At the DFT (r2SCAN) level, Ir1 K1 Mn1 P2 (I-4m2, No. 119) shows a states at Fermi level with spin-orbit coupling of 0.28 per eV per atom and a cohesive energy with spin-orbit coupling of 4.11 eV/atom. According to DFT (r2SCAN), C1 Te3 Zr3 (P2₁/m, No. 11) has a states at Fermi level with spin-orbit coupling of 0.27 per eV per atom. According to DFT (r2SCAN), ordered VW₀.₅Mo₀.₅ (P4/mmm, No. 123) has a states at Fermi level with spin-orbit coupling of 0.70 per eV per atom. At the DFT (r2SCAN) level, ZrWRh6 (P4/mmm) shows a states at Fermi level with spin-orbit coupling of 0.54 per eV per atom and a cohesive energy with spin-orbit coupling of 6.11 eV/atom. According to DFT (r2SCAN), Cu2 Pd5 Te1 (I4/mmm, No. 139) has a states at Fermi level with spin-orbit coupling of 0.35 per eV per atom. According to DFT (r2SCAN), Ga4 Pt2 Sr3 (C2/m, No. 12) has a states at Fermi level with spin-orbit coupling of 0.60 per eV per atom. According to DFT (r2SCAN), Au3 La2 Pt1 (Pmm2, No. 25) has a states at Fermi level with spin-orbit coupling of 0.60 per eV per atom. According to DFT (r2SCAN), In5GaSn2 (Pbam) has a states at Fermi level with spin-orbit coupling of 0.46 per eV per atom. At the DFT (r2SCAN) level, ThPdIn (P-62m) shows a states at Fermi level with spin-orbit coupling of 0.48 per eV per atom. At the DFT (r2SCAN) level, La3RhPt8 (R-3m) shows a states at Fermi level with spin-orbit coupling of 0.76 per eV per atom and a cohesive energy with spin-orbit coupling of 5.78 eV/atom. At the DFT (r2SCAN) level, HfPd4Pt4 (I4/mmm) shows a states at Fermi level with spin-orbit coupling of 1.13 per eV per atom. According to r2SCAN+rVV10, Na3NpSn2Se6 (C2/m) has a states at Fermi level with spin-orbit coupling of 0.32 per eV per atom. According to DFT (r2SCAN), YHf2Rh3 (P4/mmm) has a states at Fermi level with spin-orbit coupling of 0.76 per eV per atom and a cohesive energy with spin-orbit coupling of 6.23 eV/atom. According to DFT (r2SCAN), CaTiIr2Si (I-4m2) has a states at Fermi level with spin-orbit coupling of 0.54 per eV per atom and a cohesive energy with spin-orbit coupling of 5.68 eV/atom. According to DFT (r2SCAN), Pt1 Rh1 Ru1 (Imm2, No. 44) has a states at Fermi level with spin-orbit coupling of 1.05 per eV per atom and a cohesive energy with spin-orbit coupling of 5.51 eV/atom. At the DFT (r2SCAN) level, Cu2 F8 Rb1 Sn1 (P-1, No. 2) shows a states at Fermi level with spin-orbit coupling of 0.28 per eV per atom.